1. alpha-TiPd: hybrid DFT (HSE06) D(E) averaged from about 0.4 eV below to about 0.4 eV above EF 0.710 states/eV per atom
2. TaFe2P2 (P-3m1): DFT (r2SCAN) mean atomic volume 13.1 A^3/atom
3. Zr3B2 (P4/mbm, No. 127): r²SCAN+SOC D(E) averaged from about 0.2 eV below to about 0.2 eV above EF 1.000 states/eV per atom
4. Sr4GaSi3 (Pmm2, No. 25), -0.5% uniaxial strain along [001]: DFT-PBEsol mean atomic volume 27.6 A^3/atom
5. Ru2CoAl3 (Cmmm, No. 65): DFT (LDA) (remark: doubtful: it includes the strain energy of another functional's geometry) E_form -0.65 eV atom⁻¹
6. Zr2Co2Li (Immm), -3% uniaxial strain along [010]: DFT (r2SCAN) cell length a 4.140 Å, unit cell dimension b 5.107 Å, unit-cell edge length c 7.304 Å, volumetric mass density 6.607 g/cm^3, average nearest-neighbor distance 2.410 Å, minimum first-shell distance around Zr 2.548 Å
7. SnGe5Se3TeS2 (Cm, No. 8): DFT-PBEsol mean atomic volume 22.5 A^3/atom
8. In8Al2P8BiSb (Pm, No. 6), -2% biaxial strain in the (010) plane: DFT-PBEsol strain energy per atom 6.438 meV/atom, average of the two in-plane principal stresses (tension taken as positive) -2.139 GPa
9. VC (P63/mmc), started as wurtzite: WC D(E) averaged from about 0.2 eV below to about 0.2 eV above EF 0.673 states/eV per atom, avg. Fermi velocity vF 3.652 10⁵ m/s
10. TlGaSTe (P3m1, No. 156), +2% biaxial strain in the (0001) plane: vdW-DF-C09 D(E) averaged from about 0.2 eV below to about 0.2 eV above EF 0.108 states/eV per atom, strain energy per atom 3.814 meV/atom, average of the two in-plane principal stresses (tension taken as positive) 1.105 GPa
11. TaW7 (P4/mmm, No. 123), +2% biaxial strain in the (100) plane, other dimensions held: GFN1-xTB (tight binding) strain energy per atom 28.55 meV/atom, average of the two in-plane principal stresses (tension taken as positive) 12.68 GPa
12. Li2Ba2AsBi (P-6m2): PET-OMat-S (machine-learned potential) modulus of rigidity (Hill average) 22.20 GPa, isotropic Young's modulus in the Voigt–Reuss–Hill (VRH) scheme 53.28 GPa, C11 63.10 GPa, C12 14.91 GPa, C13 17.22 GPa, C33 44.29 GPa
13. A15 V3Pb (Pm-3n, No. 223): PBEsol+DMFT largest local d moment surviving at long times in the paramagnet 0.438 Bohr magnetons, maximum instantaneous local moment of a d shell 1.986 Bohr magnetons, quasiparticle mass renormalization 1.483
14. Ta2W3N5 (Amm2, No. 38), -1% biaxial strain in the (001) plane: DFT (r2SCAN) mean atomic volume 10.3 A^3/atom
15. Nb5Te4 (I4/m, No. 87), +1% uniaxial strain along [001]: DFT (LDA) D(E) averaged from about 0.2 eV below to about 0.2 eV above EF 0.647 states/eV per atom
16. InGa4Al2Sb7 (R3m, No. 160), -4.5% biaxial strain in the (0001) plane: DFT-PBEsol strain energy per atom 45.55 meV/atom, average of the two in-plane principal stresses (tension taken as positive) -5.666 GPa
17. Co2PtPdSi2 (P-4m2, No. 115): DFT (r2SCAN) volumetric mass density 9.685 g/cm^3, average nearest-neighbor distance 2.365 Å, cell length a 3.864 Å, unit-cell edge length c 5.460 Å, average nearest-neighbor distance at the 4-coordinate Pd site 2.369 Å
18. W2CrTe4Se2 (P3m1, No. 156): r²SCAN+rVV10 net magnetic moment μ 0.23 μB per atom
19. CoAgRu6 (P2/m, No. 10): MACE-MPA-0 (machine-learned potential) mean atomic volume 14.0 A^3/atom
20. Cu4Ag3Sn3 (P3m1): MACE-MPA-0 (machine-learned potential) B0 67 GPa
21. SiGe5N8 (Pm), +3.6% shear strain between [001] and [010]: DFT-PBEsol (remark: doubtful: two programs disagree under PBEsol) hole effective mass (harmonic mean over directions) 7.693 m0
22. Sc4AgNi2Li (R-3m, No. 166): DFT (LDA) (remark: doubtful: it includes the strain energy of another functional's geometry) E_form -0.26 eV atom⁻¹
23. Ag3NO3Se (R3c, No. 161), +0.5% uniaxial strain along [1-100]: DFT (r2SCAN) mean ε_trans -0.201 %
24. C20H20AsF6O4S12 (P-1), at 1 GPa: r²SCAN+D3(BJ) D(E) averaged from about 0.4 eV below to about 0.4 eV above EF 0.068 states/eV per atom
25. Co2NiCuAl4 (Pmm2): EAM (force field) mean atomic volume 13.3 A^3/atom
26. PdTeO3 (P2_1/m, No. 11), +2% biaxial strain in the (001) plane: hybrid DFT (HSE06) strong-absorption edge at α = 10 × 10⁴ cm⁻¹ 3.375 eV, spectral reflectance at 589 nm 16.40 %, refractive index n (λ = 589 nm) 2.361, imaginary part of the refractive index at 589 nm 0.000, refractive index n (λ = 193 nm) 2.040, imaginary part of the refractive index at 193 nm 1.159
27. ordered Cs0.25Rb0.25K0.5CaP (I4mm, No. 107): vdW-DF2 theoretical Eg (direct) 1.692 eV
28. O3-type sodium cobalt oxide, -0.5% uniaxial strain along [1-100]: DFT-PBEsol (remark: doubtful) hole effective mass (harmonic mean over directions) 4.185 m0
29. Ru6Co (R-3m), at 1.5 GPa: MS-B86bl net magnetic moment μ 0.31 μB per atom
30. CrHfCN (R3m, No. 160): PET-OMat-S (machine-learned potential) (remark: not the ground state) E_form -0.77 eV atom⁻¹
31. WCrNi6 (Pmm2, No. 25): PBEsol+DMFT largest local d moment surviving at long times in the paramagnet 2.207 Bohr magnetons, maximum instantaneous local moment of a d shell 2.922 Bohr magnetons
32. MgCdZn4Te6 (P3m1): PET-OMat-S+D3(BJ) (machine-learned potential) (remark: without LO-TO splitting) highest phonon wavenumber at q = 0 (without LO–TO splitting) 290 1/cm